A C atom (bonded to H, 2 C and Mg; one of 2 alike) of intact adsorbed MgCp2 on clean Ru(0001) (surface coverage 0.99 nm⁻²) was studied in r²SCAN ΔSCF on r²SCAN+rVV10 geometries (remark: its lab check passed, but had no case like this; partly dissociated, with a bond stretched by over 18%), where its C 1s BE (vs. EF, one-point calibration to experiment) equals 284.41 eV. A C atom (in C8H12Ir; bonded to 2 H and 2 C; one of 4 alike) of the adsorbed product of the step O-H* + Ir(EtCp)(cod) → O-Ir(cod)* + EtCpH (cod = 1,5-cyclooctadiene) on α-cristobalite SiO2(101) with 4.9 single silanols per nm² (coverage 0.61 per nm²) was studied in r²SCAN ΔSCF on r²SCAN+rVV10 geometries (remark: its lab check passed, but had no case like this; the product may have lower forms), where its EB(C 1s) (adsorbate-free surface E_vac = 0, calibrated to one experimental line) equals 290.19 eV. A C atom (in C4H14N3Ti; bonded to 3 H and N; one of 4 alike) of the adsorbed product of the step N-Ti(NMe2)3* + NH3 → N-Ti(NH2)(NMe2)2* + HNMe2 (earlier: Ti(NMe2)4 binds at N-H and loses NMe2 as HNMe2) on β-Si3N4(0001) surface with 6.0 NH2 and 6.0 NH groups per nm² (surface coverage 0.67 nm⁻²) was studied in HSE06 ΔSCF on r²SCAN+rVV10 geometries (remark: its lab check passed, but had no case like this; the product may have lower forms), where its EB(C 1s) (adsorbate-free surface E_vac = 0, calibrated to one experimental line) equals 289.84 eV. Within PBEsol ΔSCF on r²SCAN+rVV10 geometries, a C atom (in CO; bonded to O, and to Co of the surface) of reacted COS (split into CO (on Co) and S (on Co and Si)) on clean Si-Co-Si trilayer-terminated CoSi2(111) (surface coverage 0.91 nm⁻²) (remark: its lab check passed, but had no case like this; other products may be lower) is found to have a C 1s BE (vs. EF, one-point calibration to experiment) of 286.07 eV. A C atom (bonded to 4 F) of intact adsorbed CF4 on clean monoclinic HfO2(-111) surface (surface coverage 0.76 nm⁻²) was studied in r²SCAN ΔSCF on r²SCAN+rVV10 geometries (remark: its lab check passed, but had no case like this; less sure, as electrons probably drifted into a level that the hole pulls down), where its EB(C 1s) (adsorbate-free surface E_vac = 0, calibrated to one experimental line) equals 301.32 eV. A C atom (in C5H7O2; bonded to 2 C and O) of reacted acetylacetone (enol) (split into C5H7O2 (on Al and N) and H (on N)) on clean (10-10)-oriented AlN surface (surface coverage 1.08 nm⁻²) was studied in r²SCAN ΔSCF on r²SCAN+rVV10 geometries (remark: its lab check passed, but had no case like this; other products may be lower), where its EB(C 1s) (adsorbate-free surface E_vac = 0, calibrated to one experimental line) equals 290.30 eV. Within RPBE ΔSCF on r²SCAN+rVV10 geometries, a C atom (in C4H12NSi; bonded to 3 H and Si; one of 2 alike) of reacted SiMe3(NMe2) (split into C4H12NSi (on Ir and O) and CH3 (on O)) on Ir(111)-(2×2)-O (θ = 1/4, fcc sites) (surface coverage 0.98 nm⁻²) (remark: its lab check passed, but had no case like this; other products may be lower; the hole is probably overscreened in this small cell) is found to have a C 1s BE (vs. EF, one-point calibration to experiment) of 284.26 eV. Within r²SCAN ΔSCF on r²SCAN+rVV10 geometries, a C atom (bonded to H and 2 C, and to 3 Mo of the surface) of intact adsorbed HfCp2Me2 on clean Mo(110) (surface coverage 0.89 nm⁻²) (remark: its lab check passed, but had no case like this; partly dissociated, with a bond stretched by over 18%; at best metastable, as a reacted form is lower) is found to have a C 1s BE (vs. EF, one-point calibration to experiment) of 284.86 eV. A C atom (bonded to 2 H, N and C; one of 4 alike) of intact adsorbed Zr(NEtMe)4 on hydroxylated α-Al2O3 (0001) facet with bridge-bonded OH at a surface concentration of 15.3/nm² (surface coverage 0.73 nm⁻²) was studied in HSE06 ΔSCF on r²SCAN+rVV10 geometries (remark: its lab check passed, but had no case like this), where its EB(C 1s) (adsorbate-free surface E_vac = 0, calibrated to one experimental line) equals 289.81 eV. Within r²SCAN ΔSCF on r²SCAN+rVV10 geometries, a C atom (in C6H7; bonded to 3 C, and to Si of the surface) of reacted Pt(MeCp)Me3 (split into C8H13Pt (on Si) and CH3 (on Si)) on clean (100) surface of silicon with p(2×2) ordering of buckled dimers (surface coverage 0.85 nm⁻²) (remark: its lab check passed, but had no case like this; other products may be lower) is found to have an EB(C 1s) (adsorbate-free surface E_vac = 0, calibrated to one experimental line) of 289.84 eV. A C atom (bonded to 3 H and C; one of 2 alike) of gaseous isopropoxodimethylindium (InMe2(OiPr)) (single molecule in vacuum) was studied in r²SCAN ΔSCF on r²SCAN+rVV10 geometries (remark: its lab check passed, but lacked some of these elements), where its C 1s ionization potential (IP, relative to vacuum, aligned to one experimental line) equals 289.88 eV, its C 1s core-level shift with respect to C bound to 4 H atoms in gaseous CH4 equals -0.96 eV, its initial-state contribution to the C 1s core-level shift relative to C bonded to 4 H in gas-phase CH4 equals -0.24 eV and its final-state contribution to the C 1s core-level shift relative to C bonded to 4 H in gas-phase CH4 equals -0.72 eV. Within r²SCAN ΔSCF on r²SCAN+rVV10 geometries, a C atom (in C2H5O; bonded to 2 H, O and C) of reacted Si(OEt)4 (split into C6H15O3Si (on Al and Ru) and C2H5O (on Al and Ru)) on clean (110)-oriented RuAl surface (surface coverage 1.00 nm⁻²) (remark: its lab check passed, but had no case like this; other products may be lower) is found to have a C 1s BE (vs. EF, one-point calibration to experiment) of 285.96 eV. Within PBEsol ΔSCF on r²SCAN+rVV10 geometries, a C atom (in CO; bonded to O, and to 4 W of the surface) of the adsorbed product of the step CoCp(CO)2 → Co(C5H5)(CO)* + CO* on clean W(110) (surface coverage 0.88 nm⁻²) (remark: its lab check passed, but had no case like this; the product may have lower forms) is found to have a C 1s BE (vs. EF, one-point calibration to experiment) of 284.98 eV. Within r²SCAN ΔSCF on r²SCAN+rVV10 geometries, diamond(111), with one H on each top C atom is found to have a C 1s core ionization energy at an interior site around 2 Å deep (from the vacuum level, calibrated to one experimental peak) of 288.20 eV. Within PBEsol ΔSCF on r²SCAN+rVV10 geometries, a C atom (bonded to H and 2 C; one of 5 alike) of intact adsorbed aniline on clean monoclinic ZrO2(-111) surface (surface coverage 0.75 nm⁻²) (remark: its lab check passed, but had no case like this) is found to have an EB(C 1s) (adsorbate-free surface E_vac = 0, calibrated to one experimental line) of 290.04 eV. A C atom (in C8H10O2Ru; bonded to 2 H, C and Ru; one of 2 alike) of the adsorbed product of the step Ru(dmbd)(CO)3 → Ru(dmbd)(CO)2* + CO* (dmbd = 2,3-dimethylbutadiene) on clean Ta(110) (surface coverage 0.81 nm⁻²) was studied in RPBE ΔSCF on r²SCAN+rVV10 geometries (remark: its lab check passed, but had no case like this; the product may have lower forms), where its C 1s BE (vs. EF, one-point calibration to experiment) equals 283.68 eV. A C atom (in CH3; bonded to 3 H, and to Si of the surface; 1.9 Å above the adsorbate-free surface's top heavy atom) of reacted GaMe3 (split into CH3Ga (on Ni and Si) and 2 × CH3 (on Si)) on pristine (010) facet of Pnma NiSi (smallest lattice constant b) (surface coverage 0.89 nm⁻²) was studied in r²SCAN ΔSCF on r²SCAN+rVV10 geometries (remark: its lab check passed, but had no case like this; the thin slab distorts; the surface is metastable, as it has a lower form; other products may be lower), where its C 1s BE (vs. EF, one-point calibration to experiment) equals 283.49 eV. A C atom (bonded to O and 3 C) of gaseous tert-butanol (tBuOH) (isolated molecule) was studied in PBEsol ΔSCF on r²SCAN+rVV10 geometries, where its C 1s ionization potential (IP, relative to vacuum, aligned to one experimental line) equals 292.31 eV and its C 1s core-level shift with respect to C bound to 4 H atoms in gaseous CH4 equals 1.47 eV. Within RPBE ΔSCF on r²SCAN+rVV10 geometries, a C atom (bonded to H, N and 2 C; C-N 1.47 Å, C-C 1.52 to 1.53 Å) of gaseous N,N'-diisopropyl-N'',N''-dimethylguanidine (Hguan) (single molecule in vacuum) is found to have a C 1s ionization potential (IP, relative to vacuum, aligned to one experimental line) of 291.37 eV and a C 1s core-level shift with respect to C bound to 4 H atoms in gaseous CH4 of 0.53 eV. Within r²SCAN ΔSCF on r²SCAN+rVV10 geometries, a C atom (in C2H5S; bonded to 2 H, C and S) of reacted EtSH (split into C2H5S (on Zn) and H (on O)) on bare amorphous InGaZnO4 substrate (surface coverage 0.86 nm⁻²) (remark: its lab check passed, but had no case like this; one small patch, and a learned potential made the glass; other products may be lower) is found to have an EB(C 1s) (adsorbate-free surface E_vac = 0, calibrated to one experimental line) of 291.10 eV.